First-principles data

alpha-cristobalite SiO2 (101) surface carrying 4.9 × 10¹⁴ single silanols/cm², band of the O-H stretch of hydrogen-bonded OH bonded to Si (one mode per cell) at the reacting site after the step O-SiMe3* + HfCl4 → O-HfCl3* + SiMe3Cl (earlier: SiMe3(NMe2) binds at O-H and loses NMe2 as HNMe2), 1.6 nm² cell by rev-vdW-DF2 (remark: the product may have lower forms) → average interatomic distance in the bonds that stretch 0.981 angstrom
SiO2 film on (1-100)-oriented 4H-SiC, C atom (bonded to 3 Si at 1.78 to 1.79 Å; 3.4 Å from the defect's centre; 1.2 Å into the 4H-SiC from the interface) at interstitial C (charge -1; spin moment 1 μB; 1.2 Å into the amorphous SiO2 from the interface) in a stack by PBEsol ΔSCF on HSE06 geometries (remark: atoms' shifts narrowly missed their lab check; one small model of the interface; the mean of any spin-split line) → C 1s core-level shift relative to the same atom in the defect-free structure -3.60 eV
amorphous In-Ga-Zn-O (In:Ga:Zn = 1:4:1), In atom (with a share of the trapped electrons; neighbours O at 2.25, 2.30, 2.35 and 2.44 Å; nearest metal Zn at 3.21 Å; 2.29 Å from the defect) at an O vacancy (charge 0; the missing O was bonded to 1 In, 1 Ga and 1 Zn; nearest metals In at 2.3 Å, Zn at 2.3 Å, Ga at 2.6 Å, Ga at 2.6 Å and Zn at 3.2 Å) by HSE06 ΔSCF on r²SCAN geometries (remark: not checked against measurements; a learned potential made the glass; it may ionize in a larger cell; includes a lasting rearrangement of the glass) → In 3d chemical shift in binding energy, referenced to the average of all In sites in the defect-free film -1.38 eV
alpha-quartz GeO2 (P3121), Hf on Ge's site next to a vacancy of Ge, charge -1, spin 1/2, about C1 symmetry, nucleus: Ge with 4 O at 1.73 to 1.85 Å, 2.73 Å from the atom with the most spin by PBEsol on HSE06 geometries (remark: the isotropic part lacks core polarization) → ⁷³Ge Fermi contact hyperfine interaction 12.2 MHz, uniaxial part (A∥ − A_iso)/2 of the Ge-73 hyperfine tensor 0.24 MHz
an O vacancy with added 2 H near the interface of monoclinic HfO2(001) on amorphous SiO2, 2.5 Å into the monoclinic HfO2 from interface 1 by r2SCAN meta-GGA (remark: one site in one model; the passivant doesn't stay bonded at the defect; its depth differs with its charge; not checked against measurements) → binding energy (positive if bound) relative to 2 separate atoms of interstitial H 4.7 Å into the monoclinic HfO2 (Fermi level at the VBM of monoclinic HfO2) -0.05 eV
acidic hydrolysis of Si(SiH3)3–Br (a cluster model for Si after halogen-based etching) at its Si–Br bond by H3O⁺ in water, no further explicit waters, etchant at 1 mol/L, direct path with no adduct by ωB97M-V/SMD//B3LYP-D4 (remark: this method missed its lab check; with so few waters the separated reactants lie too high, so the etchant seems too reactive) → relative Gibbs energy of the pre-reactive complex (25 °C, separated reactants as zero) 29.2 kJ mol⁻¹, ΔG‡ relative to separated reactants (Si-O forming, Si-Br breaking, H transfer, 25 °C) 198.7 kJ mol⁻¹, free energy of the product complex with respect to the isolated reactants at 25 °C 71.4 kJ mol⁻¹
MgO (Fm-3m), Ga on Mg's site next to N on O's site, charge +1, spin 1/2, about C2v symmetry, nucleus: Mg with 5 O at 2.08 to 2.11 Å and 1 N at 2.22 Å, 2.22 Å from the atom with the most spin by r²SCAN on HSE06 geometries (remark: the isotropic part lacks core polarization) → A_iso(²⁵Mg) 1.99 MHz, anisotropic ²⁵Mg hyperfine coupling constant b (A∥ = a + 2b) -0.14 MHz
the reaction SiH2I2* → SiHI2* + H* on Si-terminated TaSi2(10-12) precovered with 7.9 CH3O per nm², 1.53 nm² cell by optB88-vdW//rev-vdW-DF2 (remark: the same calculation in rev-vdW-DF2 missed its lab check on clean surfaces' barriers; the surface itself rearranges; the layer rearranges into a lower form than its reference; the layer has a lower arrangement that the search missed; counts from the reactant's rearranged layer; the top may be too high, as its layer is in a higher form than the reactant's; the search may have missed a lower arrangement of the layer; may include a further rebuilding of the surface) → Ea,rev (from separately adsorbed products) 1.47 eV